Simulation summary

crystal	case	functional	remark	result
a free-standing (010) film of 6 cation layers cut from monoclinic (P21/c) HfO2	with 1 NH3 taken up on each face per 26 Å² cell	HSE06 on r²SCAN+rVV10 geometries	not checked against measurements; sensitive to the arrangement of H	absolute vacuum-level difference between the two surfaces 0.01 eV; Δ(E_vac − E_VBM) relative to the bare film (bulk VBM, mean of the two faces) -1.66 eV
t-Hf0.5Zr0.5O2 (110) slab in vacuum (P42/nmc, 2 cation layers)	indexed on a 3.6 × 3.6 × 5.2 Å cell, Hf and Zr in alternate planes, with 2 H2O taken up on each face per 26 Å² cell	LDA on r²SCAN+rVV10 geometries	not checked against measurements; sensitive to the arrangement of H	absolute vacuum-level difference between the two surfaces 0.01 eV
free-standing ZrO2 slab (parent phase: antipolar orthorhombic Pbca, orientation: (100), cation layers: 6)	indexed on a 10.1 × 5.3 × 5.1 Å cell, with 2 HF taken up on each face per 27 Å² cell	PBEsol on r²SCAN+rVV10 geometries	not checked against measurements; sensitive to the arrangement of H	absolute vacuum-level difference between the two surfaces 0.00 eV